DFT results

We ran rev-vdW-DF2 on the reaction AlH3(N(CH3)3)* → AlH2(N(CH3)3)* + H* on Mo(110) precovered with 2.9 (CH3)3CN per nm² (surface cell area 1.75 nm²) (remark: this method missed its lab check on clean surfaces' barriers; it may split as it lands) and found that its activation barrier from the adsorbed reactant is 0.19 eV.